Computed values

With r²SCAN+rVV10, we obtain for amorphous In0.92Zn0.08O1.46 (remark: a learned potential made the glass) a density of 6.78 g/cm³. With r²SCAN+rVV10, we obtain for amorphous Al0.39La0.37Mg0.24O1.38 (remark: a learned potential made the glass) an electronic dielectric constant of 3.43 and a static dielectric constant of 15.5.